Simulation summary

Q: What does r2SCAN+rVV10 give for an As DB (AsGaIn back-bonded) near Al2O3/In0.5Ga0.5As(001) with As termination (1.3 Å into the In0.5Ga0.5As from interface 1, the upper As-terminated (001) face of In0.5Ga0.5As against Al2O3, total charge 0, reaction: among the atoms of As-H + HCl, a step that breaks As-H and As-H and forms H-H) (remark: one path at one site in one model; not checked against measurements)?
A: The reaction energy (final less initial state) is 0.76 eV.